PBEsol predicts that monoclinic CrMo5Zr2N8 in P2/m, no. 10 ((001) in-plane biaxial strain of +3.6%, no out-of-plane cell relaxation) (remark: doubtful) has a magnetic moment of 0.07 μB/atom.
r2SCAN predicts that orthorhombic Hf3SiO8 in Immm, no. 71 (biaxially strained by -2.25% in the (100) plane) has a lattice constant a of 6.263 Å, a lattice constant b of 6.416 Å, a lattice constant c of 6.478 Å, a density of 8.824 g/cm³, a mean distance to the nearest neighbour of 1.887 Å and a shortest distance from Si to its first shell of neighbours of 1.798 Å.